Crystal & Case & Method & Remark & Result \\
\hline
hydrogenated amorphous silicon carbonitride (a-SiCN:H, 39 at.% H, Si₃₆N₂₂C₂₈H₅₄ cell) & one H2 molecule, guest at the transition state in a single cell's bottleneck, centred 2.03 Å from the closest atom of the undisturbed network, shortest nonbonded contact H···H = 2.22 Å & r2SCAN+rVV10 & the glass is a bond-switching model & net Bader charge on the molecule 0.00 e; bond length of the molecule 0.744 Å; largest single-atom displacement of the glass network 0.24 Å; strain energy of the glass network 0.03 eV \\
SiO₂ glass & one N2 molecule, at rest in the lowest-energy site of one cell, centered 3.22 Å from the nearest atom of the pristine glass, shortest contact N–O 3.15 Å & r2SCAN+rVV10 & a learned potential made the glass & net Bader charge on the molecule 0.00 e; bond length of the molecule 1.112 Å; largest single-atom displacement of the glass network 0.04 Å; strain energy of the glass network 0.00 eV \\
Si₂₇C₁₈O₄₅H₅₄ model of organosilicate glass (SiCOH) with a methyl-to-silicon ratio of 2:3 & one H2 molecule, guest at the transition state in a single cell's bottleneck, centred 1.58 Å from the closest atom of the undisturbed network, shortest nonbonded contact H···H = 2.11 Å & r2SCAN+rVV10 & the glass is a bond-switching model & net Bader charge on the molecule 0.00 e; bond length of the molecule 0.744 Å; largest single-atom displacement of the glass network 0.99 Å; strain energy of the glass network 0.07 eV \\
hydrogenated amorphous carbon (a-C:H, 36 at.% H, C₉₆H₅₄ cell) & one H2 molecule, most favorable site in one cell, center to nearest glass atom 2.8 Å before insertion, shortest contact after insertion 2.56 Å for H–H, no thermal motion & r2SCAN+rVV10 & the glass is a bond-switching model & net Bader charge on the molecule 0.00 e; bond length of the molecule 0.747 Å; largest single-atom displacement of the glass network 0.03 Å; strain energy of the glass network 0.00 eV \\
hydrogenated amorphous silicon nitride (SiN:H) with 20% H (modelled as Si44N62H26) & one triplet O2 molecule, at one cell's lowest site, centred 2.2 Å from the nearest atom of the undisturbed glass, closest contact O to H 2.39 Å, at rest & r2SCAN+rVV10 & the glass is a bond-switching model; the search can miss sites where the gas takes an electron or reacts & net Bader charge on the molecule -0.08 e; ratio of the molecule's spin magnetic moment to its gas-phase value 0.97; bond length of the molecule 1.227 Å; largest single-atom displacement of the glass network 0.20 Å; strain energy of the glass network 0.05 eV \\
amorphous fluorinated silicon oxide (SiOF) with 7 at.% fluorine (simulation cell Si₃₆F₈O₆₈) & one H2O molecule, activated complex at the bottleneck of one simulation box, ring composition Si8O8, nearest atom of the unperturbed glass 1.72 Å from the center, minimum guest–host separation r(H···F) = 1.91 Å & r2SCAN+rVV10 & the glass is a bond-switching model & net Bader charge on the molecule 0.00 e; maximum intramolecular bond distance 0.967 Å; largest single-atom displacement of the glass network 1.15 Å; strain energy of the glass network 0.50 eV \\
amorphous Si₄₂C₁₀O₆₄ cell representing H-free SiOC with 9 at.% C & one NO molecule, guest at the saddle point in one glass model's migration bottleneck, inside a ring with 9 Si and 9 O members, centred 2.42 Å from the nearest atom before gas insertion, tightest contact N to O 2.52 Å & r2SCAN+rVV10 & the glass is a bond-switching model; the search can miss sites where the gas takes an electron or reacts & net Bader charge on the molecule -0.02 e; ratio of the molecule's spin magnetic moment to its gas-phase value 0.97; bond length of the molecule 1.165 Å; largest single-atom displacement of the glass network 0.18 Å; strain energy of the glass network 0.09 eV \\
organosilicate glass (SiCOH) with 25% of its bridges as Si-CH₂-Si (Si₃₂C₁₆O₄₈H₃₂ model) & one CO molecule, at rest in the lowest-energy site of one cell, centered 3.26 Å from the nearest atom of the pristine glass, shortest contact O–H 3.07 Å & r2SCAN+rVV10 & the glass is a bond-switching model & net Bader charge on the molecule -0.01 e; bond length of the molecule 1.136 Å; largest single-atom displacement of the glass network 0.03 Å; strain energy of the glass network 0.00 eV \\
H-containing amorphous SiBCN (8 at.% H, simulated as Si₂₈B₂₄N₅₄C₈H₁₀) & one H2O molecule, at rest in the lowest-energy site of one cell, centered 1.9 Å from the nearest atom of the pristine glass, shortest contact O–B 1.61 Å & r2SCAN+rVV10 & the glass is a bond-switching model; for the intact gas, which may also react with the glass & net Bader charge on the molecule -0.06 e; maximum intramolecular bond distance 1.003 Å; largest single-atom displacement of the glass network 0.62 Å; strain energy of the glass network 0.92 eV \\
amorphous organosilicate dielectric (SiCOH) containing one -CH3 group per silicon atom (simulated as Si₂₂C₂₂O₃₃H₆₆) & one triplet O2 molecule, at rest in the lowest-energy site of one cell, centered 2.17 Å from the nearest atom of the pristine glass, shortest contact O–H 2.57 Å & r2SCAN+rVV10 & the glass is a bond-switching model; the search can miss sites where the gas takes an electron or reacts & net Bader charge on the molecule -0.02 e; ratio of the molecule's spin magnetic moment to its gas-phase value 0.99; bond length of the molecule 1.225 Å; largest single-atom displacement of the glass network 0.61 Å; strain energy of the glass network 0.04 eV \\
amorphous Al2SiO5 & one triplet O2 molecule, at one cell's lowest site, centred 2.49 Å from the nearest atom of the undisturbed glass, closest contact O to Al 2.22 Å, at rest & r2SCAN+rVV10 & a learned potential made the glass; the search can miss sites where the gas takes an electron or reacts & net Bader charge on the molecule -0.10 e; ratio of the molecule's spin magnetic moment to its gas-phase value 0.95; bond length of the molecule 1.226 Å; largest single-atom displacement of the glass network 0.30 Å; strain energy of the glass network 0.15 eV \\
amorphous hydrogenated silicon with 10 at.% hydrogen content (simulated as H₁₂Si₁₀₈) & one NO molecule, at rest in the lowest-energy site of one cell, centered 2.53 Å from the nearest atom of the pristine glass, shortest contact N–Si 2.02 Å & r2SCAN+rVV10 & a learned potential made the glass; the search can miss sites where the gas takes an electron or reacts; for the intact gas, which may also react with the glass; the gas is partly an ion, which semilocal DFT favours & net Bader charge on the molecule -0.76 e; ratio of the molecule's spin magnetic moment to its gas-phase value 0.85; bond length of the molecule 1.223 Å; largest single-atom displacement of the glass network 0.14 Å; strain energy of the glass network 0.15 eV \\
HfSiO₄ glass & one H2 molecule, at rest in the lowest-energy site of one cell, centered 2.69 Å from the nearest atom of the pristine glass, shortest contact H–O 2.36 Å & r2SCAN+rVV10 & a learned potential made the glass & net Bader charge on the molecule 0.01 e; bond length of the molecule 0.745 Å; largest single-atom displacement of the glass network 0.03 Å; strain energy of the glass network 0.00 eV \\
InGaZnO₄ glass & one H2 molecule, TS, one cell's bottleneck, 2 Ga/1 In/1 Zn/4 O ring, center 1.75 Å from nearest pristine-glass atom, min. contact 1.88 Å (H–O) & r2SCAN+rVV10 & a learned potential made the glass; for the intact gas, which may also react with the glass; a lower path may be missing & net Bader charge on the molecule -0.02 e; bond length of the molecule 0.754 Å; largest single-atom displacement of the glass network 0.36 Å; strain energy of the glass network 0.41 eV \\
hydrogenated amorphous silicon carbonitride (a-SiCN:H, 21 at.% H, Si₄₆N₃₂C₂₆H₂₈ cell) & one NO molecule, at rest in the lowest-energy site of one cell, centered 2.15 Å from the nearest atom of the pristine glass, shortest contact N–H 2.45 Å & r2SCAN+rVV10 & the glass is a bond-switching model; bonds of the glass change; the search can miss sites where the gas takes an electron or reacts; for the intact gas, which may also react with the glass & net Bader charge on the molecule -0.16 e; ratio of the molecule's spin magnetic moment to its gas-phase value 0.99; bond length of the molecule 1.178 Å; largest single-atom displacement of the glass network 1.47 Å; strain energy of the glass network 0.05 eV \\
amorphous SiC:H dielectric whose H atomic fraction is 42% (represented by Si₄₀C₄₄H₆₀) & one Cl2 molecule, at rest in the lowest-energy site of one cell, centered 2.26 Å from the nearest atom of the pristine glass, shortest contact Cl–H 2.22 Å & r2SCAN+rVV10 & the glass is a bond-switching model; for the intact gas, which may also react with the glass & net Bader charge on the molecule -0.28 e; bond length of the molecule 2.064 Å; largest single-atom displacement of the glass network 0.48 Å; strain energy of the glass network 0.33 eV \\
H-containing amorphous SiOCN (11 at.% H, simulated as Si₄₀O₄₀N₁₈C₁₀H₁₄) & one triplet O2 molecule, at rest in the lowest-energy site of one cell, centered 2.77 Å from the nearest atom of the pristine glass, shortest contact O–H 2.52 Å & r2SCAN+rVV10 & the glass is a bond-switching model; the search can miss sites where the gas takes an electron or reacts & net Bader charge on the molecule -0.02 e; ratio of the molecule's spin magnetic moment to its gas-phase value 0.99; bond length of the molecule 1.224 Å; largest single-atom displacement of the glass network 0.03 Å; strain energy of the glass network 0.00 eV \\
non-crystalline SiO₂ with 1 mol of OH per 6 mol of Si (simulation cell Si₃₆O₇₅H₆) & one CH4 molecule, at rest in the lowest-energy site of one cell, centered 3.3 Å from the nearest atom of the pristine glass, shortest contact H–O 2.73 Å & r2SCAN+rVV10 & the glass is a bond-switching model & net Bader charge on the molecule 0.01 e; maximum intramolecular bond distance 1.095 Å; largest single-atom displacement of the glass network 0.05 Å; strain energy of the glass network 0.01 eV \\
Si₄O₅N₂ glass & one CO molecule, at rest in the lowest-energy site of one cell, centered 2.68 Å from the nearest atom of the pristine glass, shortest contact C–O 2.64 Å & r2SCAN+rVV10 & a learned potential made the glass; for the intact gas, which may also react with the glass & net Bader charge on the molecule -0.01 e; bond length of the molecule 1.136 Å; largest single-atom displacement of the glass network 0.10 Å; strain energy of the glass network 0.04 eV \\
Si₃N₄ glass & one H2 molecule, at rest in the lowest-energy site of one cell, centered 2.46 Å from the nearest atom of the pristine glass, shortest contact H–N 2.21 Å & r2SCAN+rVV10 & a learned potential made the glass; for the intact gas, which may also react with the glass & net Bader charge on the molecule -0.03 e; bond length of the molecule 0.748 Å; largest single-atom displacement of the glass network 0.05 Å; strain energy of the glass network 0.03 eV \\
amorphous Ga2O3 & one H2O molecule, at one cell's lowest site, centred 2.24 Å from the nearest atom of the undisturbed glass, closest contact H to O 1.45 Å, at rest & r2SCAN+rVV10 & a learned potential made the glass; bonds of the glass change; for the intact gas, which may also react with the glass; a lower site may be missing & net Bader charge on the molecule -0.01 e; maximum intramolecular bond distance 1.017 Å; largest single-atom displacement of the glass network 0.87 Å; strain energy of the glass network 1.17 eV \\